First-principles data

According to r²SCAN+rVV10, monoclinic Ag1 Al2 Li1 S4 (Pc) has a magnetic moment per atom of 0.0 μ_B/atom. At the HSE06 level, Bi2AuS2Cl3 (C2/m) shows a theoretical band gap of 1.9 eV. At the HSE06 level, cubic potassium silicide (KSi) (I-43m) shows a theoretical band gap of 1.7 eV. According to r²SCAN+rVV10, cubic Br1 Mo1 S1 (F-43m) has a theoretical volume deformation potential aV of the bandgap of -1.87 eV, a hydrostatic pressure coefficient of Eg of 29.1 meV per GPa and a theoretical hydrostatic deformation potential of the lowest direct gap (dE_g^dir/dlnV) of -1.67 eV. According to PBE, orthorhombic K2 Pd3 S4 (Fddd) has a V/N of 24 Å³ per atom. According to HSE06, tetragonal Mg3 Po1 Se2 (I-4m2) has a theoretical band gap of 2.0 eV. According to r2SCAN, tetragonal In1 Na1 Sb4 Sn2 (I-42m) has a ΔHf of -0.1 eV atom⁻¹. According to rev-vdW-DF2, P2H3I3 (Cm) has a density of 3.75 g cm⁻³. At the r2SCAN level, cubic Eu1 N2 Ti1 (Fd-3m) shows a theoretical band gap of 0.0 eV. According to r²SCANh, triclinic O7 Se2 Sr2 (P-1) has a theoretical band gap of 5.3 eV. According to r2SCAN, orthorhombic Al1 Li1 Mg2 S4 (Pmn2₁) has a V/N of 21 Å³ per atom. According to r²SCAN+U, CrRu2O6 (P42/mnm) has a V/N of 10 Å³ per atom. According to r²SCAN linear response, Monte Carlo, cubic Cs1 F3 Pd1 (Pm-3m) (transition: Néel) has an AFM transition temperature T_N from linear-response Jij of 733 K. At the r2SCAN level, YNi4Si (Cmmm) (element: H) shows a mean binding energy of hydrogen atoms occupying interstitial voids of 0.20 eV atom⁻¹, a volumetric strain ΔV/V0 due to filling with H of 8.0 %, an incorporated H content x (atoms/f.u.) of 2, an abs(ΔV)/number of H atoms inserted of 3.2 Å³ and a mean binding energy of the H atoms taken up on filling of 0.20 eV. According to r2SCAN, rhombohedral Eu1 O6 Sr2 Ta1 (R-3) has a V/N of 15 Å³ per atom. At the HSEsol level, K3Cu3P2 (R-3m) shows a magnetic moment per atom of 0.0 μ_B/atom. According to r²SCAN+U, rhombohedral Cs1 Mn1 O4 P1 (R-3) has a V/N of 16 Å³ per atom. At the PBE level, SrPt (Cmcm) shows a ΔHf of -0.8 eV atom⁻¹. At the rev-vdW-DF2 level, SnGeTe2 (R3m) shows a ΔHf of -0.2 eV atom⁻¹. At the r2SCAN level, Li2CaBeN2 (R-3m) shows a ΔHf of -0.8 eV atom⁻¹. At the r2SCAN level, rhombohedral Ba3 Cd2 O3 S2 (R3m) shows a V/N of 24 Å³ per atom. At the PBE level, tetragonal Ba3 Bi2 Li1 (I4/mmm) shows a ΔHf of -0.8 eV atom⁻¹. According to r2SCAN, hexagonal K1 Na1 O1 (P-62m) has a theoretical Eg^dir of 2.54 eV. At the HSE06 level, tetragonal Al1 Li1 S4 Si1 (I-4) shows a magnetic moment per atom of 0.0 μ_B/atom. At the r2SCAN level, K2MoO3S (C2/m) shows a ΔHf of -2.0 eV atom⁻¹. At the r²SCAN+rVV10 level, NaOsO3 (Pnma) shows a ΔHf of -1.5 eV atom⁻¹. According to r2SCAN, rhombohedral sodium chromium disulfide (NaCrS₂) (R3m) (remark: the magnetic order is undecided) has a magnetic moment per atom of 0.8 μ_B/atom. According to r2SCAN, trigonal barium iodide (BaI₂) (P-3m1) has a density of 3.95 g cm⁻³ and a cohesive energy of the solid of 3.54 eV atom⁻¹. Measurements on BaI2 (C23, Pnma) find a density of 5.15 g/cm³. Measurements on BaI2 (Pnma) find a cohesive energy of 3.55 eV per atom (heats of formation). At the r²SCAN+rVV10 level, triclinic Br8 Pd1 Si1 (P-1) shows a ΔHf of -0.6 eV atom⁻¹. At the r2SCAN level, cubic Br6 Cs2 Tc1 (Fm-3m) shows a V/N of 35 Å³ per atom. At the r2SCAN level, trigonal Co1 La9 (P-3m1) shows a V/N of 37 Å³ per atom. At the r²SCAN+U level, orthorhombic Li1 Mn1 Ni1 O4 (Imma) shows a V/N of 10 Å³ per atom.